[a thermal average over PBEsol's bands (fitted to HSE06's)] CsAsCl4 (P21): electrons' conductivity mass on HSE06's bands = 0.666 mₑ